We ran r2SCAN+U on KBe2VF8 (space group R-3) and found that its net magnetic moment is 0.17 μB/atom.